{"compound": "SiClCH₂CHCH₂(a) → CH₂CHCH₂(a) + SiCl(a) at the Si-terminated NiSi₂(111) surface", "method": "rev-vdW-DF2", "remark": "not checked against measurements", "ΔE_rxn (species adsorbed separately) [eV]": 0.46}
{"compound": "clean (110) surface of tungsten", "system": "reaction Mo(MeCp)(CO)2(NO) → O* + C8H7MoNO2* (Mo(MeCp)(CO)2(NO) = dicarbonyl(methylcyclopentadienyl)(nitrosyl)molybdenum) at a full inhibitor layer of bis(dimethylamino)dimethylsilane (bound by SiMe2(NMe2)2 → SiC4H12N* + C2H6N*; 1.3 per nm²), less one molecule per cell,, 1.48 nm² supercell", "method": "r2SCAN+rVV10", "remark": "not checked against measurements", "ΔE_r for forming the adsorbed products from the non-interacting reactants [eV]": -10.98}
{"compound": "clean TiSi₂(001) with the C54 structure", "system": "reaction MoO2Cl2 → MoOCl* + O* + Cl* (in which further bonds part too), 1.57 nm² supercell", "method": "rev-vdW-DF2//r2SCAN+rVV10", "remark": "not checked against measurements; other bonds change too; the slab has a lower form", "annealed-surface reaction energy, separated reactants to adsorbed products [eV]": -5.68}
{"compound": "bond scission of adsorbed RuHOF₃ that gives RuOF₃* and H* on ruthenium (0001)", "method": "r2SCAN+rVV10//rev-vdW-DF2", "remark": "this method puts whole depositions too far uphill", "ΔE_rxn (species adsorbed separately) [eV]": -0.54}
{"compound": "hydroxylated rutile SnO2(110), with 4.7 terminal OH and 4.7 bridging OH per nm²", "system": "etch step *Sn + *OH + HCl(g) → *Sn-Cl + H2O(g) (HCl turning OH into H2O), 1.29 nm² surface cell", "method": "ωB97M-V//r2SCAN+rVV10", "remark": "not checked against measurements; sensitive to the slab's thickness", "ΔE_rxn (separated reactants → separated products) [eV]": -0.42, "energy of reaction at the most favorable site found, from isolated reactants to desorbed products [eV]": -0.42}
{"compound": "amorphous Al₂O₃ with 7.2×10¹⁴ OH/cm²", "system": "reaction O-H* + Ru(EtCp)2 → O-Ru(EtCp)* + EtCpH (Ru(EtCp)2 = bis(ethylcyclopentadienyl)ruthenium) at a full inhibitor layer of (dimethylamino)trimethylsilane (bound by SiMe3(NMe2) + H* → SiC3H9* + C2H7N; 2.7 per nm²), 1.11 nm² supercell", "method": "rev-vdW-DF2//r2SCAN+rVV10", "remark": "not checked against measurements; one patch of a glass that a learned potential made; the slab has a lower form", "ΔE_rxn (separated reactants → separated products) [eV]": 1.99}
{"compound": "CHCHCHCHC* decomposition to CHCHCHC* and CH* over the Si-terminated (210) facet of TiSi (lattice parameters ordered b < c < a)", "method": "optB88-vdW//rev-vdW-DF2", "remark": "not checked against measurements", "ΔE_rxn (species adsorbed separately) [eV]": 0.01}
{"compound": "F-terminated Si₀.₅Ge₀.₅(100)-(2×1) surface with one F per dimer atom", "system": "etch step (*Ge)2(*SiF)GeF + F2(g) → (*Ge)2GeF2 + *SiF2 (F2 breaking the Ge-Si dimer bond), 1.22 nm² surface cell", "method": "ωB97M-V//r2SCAN+rVV10", "remark": "not checked against measurements; one random arrangement of the alloy", "energy change from the separated reactants to the product [eV]": -7.87}
{"compound": "surface reaction Ta(NH)I(a) → Ta(NH)(a) + I(a) on the N termination of ε-TaN(101̄1)", "method": "RPBE//rev-vdW-DF2", "remark": "this method puts whole depositions too far uphill", "ΔE_rxn (species adsorbed separately) [eV]": 0.41}
{"compound": "the reaction CHCHCHCO* + O* → CCHCHCO* + OH* on Rh(111)", "method": "rev-vdW-DF2", "remark": "not checked against measurements", "ΔE_rxn (species adsorbed separately) [eV]": -0.01}
{"compound": "reaction Co(tmeda)Cl* → Co(tmeda)* + Cl* on Si-terminated CoSi2(111)", "system": "tmeda: tetramethylethylenediamine", "method": "optB88-vdW//rev-vdW-DF2", "remark": "this method puts whole depositions too far uphill", "ΔE_rxn (species adsorbed separately) [eV]": -0.35}
{"compound": "AlN(0001), with NH2 on three in four of the top Al atoms and NH3 on the rest", "system": "reaction N-H* + Mo(NtBu)2(NMe2)2 → N-Mo(NtBu)2(NMe2)* + HNMe2 (Mo(NtBu)2(NMe2)2 = bis(tert-butylimido)bis(dimethylamido)molybdenum), 1.00 nm² cell", "method": "rev-vdW-DF2//r2SCAN+rVV10", "remark": "not checked against measurements; the polar slab has an unscreened field", "ΔE_rxn (separated reactants → separated products) [eV]": -0.41}
{"compound": "amorphous phase of Zn₂SiO₄", "system": "reaction Zn-O + H2O → Zn-OH + H-O of one molecule with one Zn-O bond, a single bond of length 1.93 Å selected for low TS energy, target Zn bound to 4 O, departing O bound to 1 Si plus 2 Zn at 107° and 117° from the bond", "method": "rev-vdW-DF2 on r2SCAN+rVV10 geometries", "remark": "the same calculation in r2SCAN+rVV10 missed its lab check on reaction energies; a learned potential made the glass; other bonds change too; the search is unsure in glasses with a metal; the attacked bond doesn't fully break", "overall reaction energy from the free gas molecule and guest-free glass to the product (negative if downhill) [eV]": -0.73}
{"compound": "reaction of adsorbed RuO(OH) with adsorbed H to form adsorbed RuO and adsorbed H₂O on the Al-terminated (100) facet of RuAl", "method": "r2SCAN+rVV10//rev-vdW-DF2", "remark": "this method puts whole depositions too far uphill", "ΔE_rxn (species adsorbed separately) [eV]": 1.10}
{"compound": "reaction Zr(cyclo[CCHCHCHCH])* → Zr* + cyclo[CCHCHCHCH]* on Si-terminated ZrSi2(021) (axes c < a < b)", "method": "r2SCAN+rVV10//rev-vdW-DF2", "remark": "this method puts whole depositions too far uphill", "ΔE_rxn (species adsorbed separately) [eV]": 1.06}
{"compound": "clean (0001) facet of β-Si₃N₄", "system": "etch step *NH2 + *NH → *N + NH3(g) (NH3 forming from NH2 and a neighbouring NH; once the site has reacted with 3 HCl), 1.50 nm² surface cell", "method": "HSE06-D3(BJ)//r2SCAN+rVV10", "remark": "not checked against measurements; the initial surface may have a lower form; the surface is metastable, as it has a lower form", "ΔE_rxn including desorption of the products [eV]": 1.79, "reaction energy excluding product desorption [eV]": -0.43}
{"compound": "amorphous SiO2 with 4.1 OH per nm²", "system": "reaction [C7H17NO2Si]H* + MoCl5 → [C7H17NO2Si]MoCl4* + HCl at a full inhibitor layer of (3-aminopropyl)triethoxysilane (bound by APTES + H* → SiC7H18NO2* + C2H6O; 1.4 per nm²), less one molecule per cell,, 1.45 nm² cell", "method": "HSE06-D3(BJ)//r2SCAN+rVV10", "remark": "not checked against measurements; one patch of a glass that a learned potential made; the slab has a lower form", "ΔE_r for forming the adsorbed products from the non-interacting reactants [eV]": -0.64}
{"compound": "MoF₆* → MoF₅* + F* on the Mo/N-terminated β-Mo₂N(001) surface", "method": "rev-vdW-DF2", "remark": "this method puts whole depositions too far uphill", "ΔE_rxn (species adsorbed separately) [eV]": -2.26}
{"compound": "amorphous HfO₂ with 6.7×10¹⁴ OH/cm²", "system": "reaction HfCl4 → HfCl3* + Cl*, 1.19 nm² supercell", "method": "ωB97M-V//r2SCAN+rVV10", "remark": "not checked against measurements; one patch of a glass that a learned potential made", "ΔE_r for forming the adsorbed products from the non-interacting reactants [eV]": -2.89}
{"compound": "surface dissociation step C₂H₄(ad) → 2 CH₂(ad) on NiAl(110), Al/Ni termination", "method": "RPBE//rev-vdW-DF2", "remark": "not checked against measurements", "ΔE_rxn (species adsorbed separately) [eV]": 1.39}
{"compound": "clean Si(001)-2x1", "system": "reaction N (adatom) + Si (top layer) → N (top layer) + Si (adatom) (an adatom's exchange into the top layer), 2.36 nm² surface cell", "method": "HSE06-D3(BJ)//r2SCAN+rVV10", "remark": "not checked against measurements; a bare dimer is flat rather than buckled in some state; its electronic state is in doubt", "reaction energy ΔE [eV]": 0.75, "reaction energy to the product at the most stable site found [eV]": 0.32}
{"compound": "reaction TaH3(Cp)* → TaH2(Cp)* + H* on Si-terminated TaSi2(10-12)", "method": "r2SCAN+rVV10//rev-vdW-DF2", "remark": "this method puts whole depositions too far uphill; the surface itself rearranges", "ΔE_rxn (species adsorbed separately) [eV]": -0.70}
{"compound": "the reaction CoCl2* → CoCl* + Cl* on Co(0001)", "method": "RPBE//rev-vdW-DF2", "remark": "this method puts whole depositions too far uphill", "ΔE_rxn (species adsorbed separately) [eV]": -0.19}
{"compound": "ligand-dissociation step Ir(cyclo[C(CH₂)CHCHCHCH])* ⟶ Ir* + cyclo[C(CH₂)CHCHCHCH]* at the Ir(111) surface", "method": "optB88-vdW//rev-vdW-DF2", "remark": "this method puts whole depositions too far uphill", "ΔE_rxn (species adsorbed separately) [eV]": 0.14}
{"compound": "hydrogen-covered 4H-SiC(0001̄)", "system": "reaction H* + H* → H2(g) (recombinative desorption) at two neighbouring top atoms (C-H and C-H), 0.98 nm² surface cell", "method": "RPBE//r2SCAN+rVV10", "remark": "not checked against measurements", "energy change of reaction, final state = separated products [eV]": 3.93}
{"compound": "Si(100)-(2×1):H with one H per dimer atom", "system": "reaction Hf(MeCp)2Me(OMe) → Hf(MeCp)2(OMe)* + Me* (opening one of the surface's Si-Si bonds; Hf(MeCp)2Me(OMe) = methoxo(methyl)bis(methylcyclopentadienyl)hafnium), 1.18 nm² supercell", "method": "optB88-vdW//r2SCAN+rVV10", "remark": "not checked against measurements", "ΔE_r for forming the adsorbed products from the non-interacting reactants [eV]": -0.88}
{"compound": "reaction PhEt* + O* → cyclo[C(CHCH3)CHCHCHCHCH]* + OH* on Mo(111)", "system": "PhEt: ethylbenzene", "method": "r2SCAN+rVV10//rev-vdW-DF2", "remark": "not checked against measurements", "ΔE_rxn (species adsorbed separately) [eV]": 0.05}
{"compound": "HCOOH* + Cl* -> HCOO* + HCl* on Ni (111)", "method": "rev-vdW-DF2", "remark": "not checked against measurements", "ΔE_rxn (species adsorbed separately) [eV]": 0.98}
{"compound": "borophosphosilicate glass with three B and two P to 14 Si (modelled as Si28B6P4O75)", "system": "reaction Si-O + H2 → Si-H + H-O of one molecule with one Si-O bond, at one 1.62 Å bond picked as typical, with the attacked Si bonded to 4 O, and the leaving O to 2 Si at an angle of 143° to the bond", "method": "r2SCAN+rVV10", "remark": "this method missed its lab check on reaction energies; the glass is a bond-switching model", "overall reaction energy from the free gas molecule and guest-free glass to the product (negative if downhill) [eV]": 1.32}
{"compound": "reaction cyclo[CCCHCHCHCH]* → CCHCHCHCHC* on Ru/Si-terminated CsCl-type RuSi(110)", "method": "optB88-vdW//rev-vdW-DF2", "remark": "not checked against measurements", "ΔE_rxn (species adsorbed separately) [eV]": 0.64}
{"compound": "GaN(0001), with three Cl for every four top Ga atoms", "system": "etch step *GaCl2 + *N + HF(g) + H2O(g) → *GaCl2-F + *N-H + H2O(g) (HF splitting its H-F bond over GaCl2 and N, with H2O as the proton's relay), 1.05 nm² surface cell", "method": "HSE06-D3(BJ)//r2SCAN+rVV10", "remark": "not checked against measurements; other bonds change too; the polar slab has an unscreened field; the product isn't quite the equation's", "ΔE_rxn (separated reactants → separated products) [eV]": 0.57, "ΔE_rxn (separated reactants → adsorbed products, before desorption) [eV]": -0.41, "energy to desorb the gaseous product [eV]": 0.98}
{"compound": "the reaction CH3CO* → CH3C* + O* on Ni/Si-terminated NiSi(111)", "method": "rev-vdW-DF2", "remark": "not checked against measurements", "ΔE_rxn (species adsorbed separately) [eV]": -0.76}